Computed values

We ran r2SCAN on a-In-Ga-Zn-O (In:Ga:Zn = 1:1:2) containing an H_i defect (charge: +1, geometry: hydroxyl, O–Zn: 1.95 Å, O–In: 2.25 Å, H to next O: 1.92 Å) (remark: a learned potential made the glass; this method's wavenumbers just missed their lab check) and found that its harmonic O-H stretch wavenumber is 3410 cm-1, its O-H bond length is 0.982 Å and its Bader charge of H is 0.60 e. We ran r2SCAN on hydrogen interstitial defect in a-In-Ga-O, In/Ga = 2/1 (charge state q = +1, hydroxyl with r(O–In) = 2.18, 2.37, 2.47 Å and r(H···O) = 1.92 Å to the next O) (remark: a learned potential made the glass; this method's wavenumbers just missed their lab check) and found that its harmonic O-H stretch wavenumber is 3478 cm-1, its O-H bond length is 0.979 Å and its Bader charge of H is 0.58 e. When hydrogen interstitial defect in a-Ga-Zn-O, Ga/Zn = 1/1 (q = +1, O–H configuration, O bonds to Zn/Ga/Zn of 1.97/2.03/2.16 Å, second-shortest H–O distance 1.76 Å) is calculated with r2SCAN (remark: a learned potential made the glass; this method's wavenumbers just missed their lab check), the harmonic O-H stretch wavenumber is 3156 cm-1, the O-H bond length is 0.995 Å and the Bader charge of H is 0.62 e. When hydrogen interstitial defect in a-In-Zn-O, In/Zn = 1/1 (charge state q = -1, hydroxyl with r(O–Zn) = 2.04, 2.12, 2.21 Å and r(H···O) = 2.39 Å to the next O) is calculated with r2SCAN (remark: a learned potential made the glass; this method's wavenumbers just missed their lab check), the harmonic O-H stretch wavenumber is 3641 cm-1, the O-H bond length is 0.972 Å and the Bader charge of H is 0.58 e. When interstitial H in amorphous InGaZnO4 of low density (5.24 g/cm³) (charge -1, as a hydroxyl whose O is bonded to Zn at 2.03 Å, In at 2.14 Å, with the next O 1.99 Å from H) is calculated with r2SCAN (remark: a learned potential made the glass; this method's wavenumbers just missed their lab check), the harmonic O-H stretch wavenumber is 3506 cm-1, the O-H bond length is 0.977 Å and the Bader charge of H is 0.59 e. When interstitial H in amorphous Sn-Zn oxide (Sn:Zn = 1:2) (charge -1, as a hydroxyl whose O is bonded to Zn at 1.99 Å, Sn at 2.15 Å, with the next O 1.69 Å from H) is calculated with r2SCAN (remark: a learned potential made the glass; this method's wavenumbers just missed their lab check), the harmonic O-H stretch wavenumber is 3421 cm-1, the O-H bond length is 0.978 Å and the Bader charge of H is 0.61 e. We ran r2SCAN on interstitial hydrogen in amorphous In$_2$O$_3$ (charge state q = +1, hydroxyl with r(O–In) = 2.12, 2.19, 2.55 Å and r(H···O) = 1.61 Å to the next O) (remark: a learned potential made the glass; this method's wavenumbers just missed their lab check) and found that its harmonic O-H stretch wavenumber is 2750 cm-1, its O-H bond length is 1.014 Å and its Bader charge of H is 0.63 e. When interstitial H in amorphous In-Ga-Zn oxide (In:Ga:Zn = 4:2:3) (charge -1, as a hydroxyl whose O is bonded to Zn at 1.99 Å, In at 2.24 Å, In at 2.44 Å, with the next O 2.35 Å from H) is calculated with r2SCAN (remark: a learned potential made the glass; this method's wavenumbers just missed their lab check), the harmonic O-H stretch wavenumber is 3611 cm-1, the O-H bond length is 0.973 Å and the Bader charge of H is 0.57 e. When interstitial H in amorphous In-Ga-Zn oxide (In:Ga:Zn = 2:1:3) (charge +1, as a hydroxyl whose O is bonded to Zn at 2.12 Å, In at 2.18 Å, In at 2.19 Å, with the next O 1.77 Å from H) is calculated with r2SCAN (remark: a learned potential made the glass; this method's wavenumbers just missed their lab check), the harmonic O-H stretch wavenumber is 3142 cm-1, the O-H bond length is 0.996 Å and the Bader charge of H is 0.62 e. We ran r2SCAN on interstitial H in amorphous In-Zn oxide (In:Zn = 2:1) (charge +1, as a hydroxyl whose O is bonded to Zn at 2.00 Å, In at 2.18 Å, In at 2.26 Å, with the next O 1.54 Å from H) (remark: a learned potential made the glass; this method's wavenumbers just missed their lab check) and found that its harmonic O-H stretch wavenumber is 2784 cm-1, its O-H bond length is 1.011 Å and its Bader charge of H is 0.62 e. We ran r2SCAN on hydrogen interstitial defect in a-Ga-Zn-O, Ga/Zn = 1/5 (+1 charge, hydroxyl H on an O linked to Ga at 1.93 Å and Zn at 2.07, 2.31 Å, next O at 2.77 Å from H) (remark: a learned potential made the glass; this method's wavenumbers just missed their lab check) and found that its harmonic O-H stretch wavenumber is 3715 cm-1, its O-H bond length is 0.969 Å and its Bader charge of H is 0.60 e. When a-In-Ga-Zn-O (In:Ga:Zn = 3:1:2) containing an H_i defect (charge: +1, geometry: hydroxyl, O–Zn: 2.07 Å, O–In: 2.12 Å, H to next O: 1.83 Å) is calculated with r2SCAN (remark: a learned potential made the glass; this method's wavenumbers just missed their lab check), the harmonic O-H stretch wavenumber is 3417 cm-1, the O-H bond length is 0.981 Å and the Bader charge of H is 0.60 e. We ran r2SCAN on hydrogen interstitial defect in a-Ga-Zn-O, Ga/Zn = 2/1 (-1 charge, hydroxyl H on an O linked to Ga at 1.90 Å and Zn at 1.99, 2.19 Å, next O at 1.63 Å from H) (remark: a learned potential made the glass; this method's wavenumbers just missed their lab check) and found that its harmonic O-H stretch wavenumber is 2936 cm-1, its O-H bond length is 1.005 Å and its Bader charge of H is 0.64 e. When a-In-Ga-Zn-O (In:Ga:Zn = 2:1:2) containing an H_i defect (+1 charge, hydroxyl H on an O linked to Zn at 2.11 Å and In at 2.28, 2.48 Å, next O at 1.82 Å from H) is calculated with r2SCAN (remark: a learned potential made the glass; this method's wavenumbers just missed their lab check), the harmonic O-H stretch wavenumber is 3410 cm-1, the O-H bond length is 0.982 Å and the Bader charge of H is 0.59 e. We ran r2SCAN on a-In-Ga-Zn-O (In:Ga:Zn = 1:1:4) containing an H_i defect (q = +1, O–H configuration, O bonds to Zn/In/Zn of 2.01/2.19/2.27 Å, second-shortest H–O distance 1.78 Å) (remark: a learned potential made the glass; this method's wavenumbers just missed their lab check) and found that its harmonic O-H stretch wavenumber is 3424 cm-1, its O-H bond length is 0.978 Å and its Bader charge of H is 0.60 e. We ran r2SCAN on hydrogen interstitial defect in a-In-Ga-O, In/Ga = 1/5 (charge: +1, geometry: hydroxyl, O–Ga: 1.96 Å, O–In: 2.15 Å, H to next O: 1.69 Å) (remark: a learned potential made the glass; this method's wavenumbers just missed their lab check) and found that its harmonic O-H stretch wavenumber is 3120 cm-1, its O-H bond length is 0.995 Å and its Bader charge of H is 0.61 e. When hydrogen interstitial defect in a-In-Ga-O, In/Ga = 1/2 (charge state -1, H forms a hydroxyl on an O with two Ga neighbours (2.08, 2.09 Å) and one In (2.26 Å), nearest other O 2.43 Å from H) is calculated with r2SCAN (remark: a learned potential made the glass; this method's wavenumbers just missed their lab check), the harmonic O-H stretch wavenumber is 3706 cm-1, the O-H bond length is 0.969 Å and the Bader charge of H is 0.57 e. We ran r2SCAN on a-In-Ga-Zn-O (In:Ga:Zn = 2:3:1) containing an H_i defect (q = +1, hydroxyl, d(O–Ga) = 2.00 Å, d(O–In) = 2.28 Å, d(O–Zn) = 2.37 Å, d(H···O) = 2.52 Å to the next O) (remark: a learned potential made the glass; this method's wavenumbers just missed their lab check) and found that its harmonic O-H stretch wavenumber is 3632 cm-1, its O-H bond length is 0.974 Å and its Bader charge of H is 0.60 e. When a-In-Ga-Zn-O (In:Ga:Zn = 3:1:1) containing an H_i defect (charge state q = +1, hydroxyl with r(O–In) = 2.13, 2.21, 2.33 Å and r(H···O) = 1.36 Å to the next O) is calculated with r2SCAN (remark: a learned potential made the glass; this method's wavenumbers just missed their lab check), the harmonic O-H stretch wavenumber is 2151 cm-1, the O-H bond length is 1.050 Å and the Bader charge of H is 0.63 e. We ran r2SCAN on a-In-Ga-Zn-O (In:Ga:Zn = 2:1:1) containing an H_i defect (charge state +1, H forms a hydroxyl on an O with two Zn neighbours (1.97, 2.02 Å) and one In (2.24 Å), nearest other O 1.6 Å from H) (remark: a learned potential made the glass; this method's wavenumbers just missed their lab check) and found that its harmonic O-H stretch wavenumber is 2882 cm-1, its O-H bond length is 1.006 Å and its Bader charge of H is 0.61 e. We ran r2SCAN on a-In-Ga-Zn-O (In:Ga:Zn = 1:2:1) containing an H_i defect (charge state -1, H forms a hydroxyl on an O with two Ga neighbours (1.91, 2.01 Å) and one Zn (2.41 Å), nearest other O 2.17 Å from H) (remark: a learned potential made the glass; this method's wavenumbers just missed their lab check) and found that its harmonic O-H stretch wavenumber is 3555 cm-1, its O-H bond length is 0.976 Å and its Bader charge of H is 0.61 e. We ran r2SCAN on a-In-Ga-Zn-O (In:Ga:Zn = 2:2:1) containing an H_i defect (-1 charge, hydroxyl H on an O linked to Ga at 1.92 Å and In at 2.29, 2.43 Å, next O at 1.62 Å from H) (remark: a learned potential made the glass; this method's wavenumbers just missed their lab check) and found that its harmonic O-H stretch wavenumber is 2968 cm-1, its O-H bond length is 1.004 Å and its Bader charge of H is 0.63 e. When a-In-Ga-Zn-O (In:Ga:Zn = 5:1:3) containing an H_i defect (q = +1, O–H configuration, O bonds to In/Zn/In of 2.18/2.20/2.25 Å, second-shortest H–O distance 2.0 Å) is calculated with r2SCAN (remark: a learned potential made the glass; this method's wavenumbers just missed their lab check), the harmonic O-H stretch wavenumber is 3474 cm-1, the O-H bond length is 0.978 Å and the Bader charge of H is 0.58 e. When a-In-Ga-Zn-O (In:Ga:Zn = 1:4:1) containing an H_i defect (q = -1, O–H configuration, O bonds to Ga/Zn/Ga of 1.99/2.11/2.13 Å, second-shortest H–O distance 2.11 Å) is calculated with r2SCAN (remark: a learned potential made the glass; this method's wavenumbers just missed their lab check), the harmonic O-H stretch wavenumber is 3692 cm-1, the O-H bond length is 0.968 Å and the Bader charge of H is 0.59 e.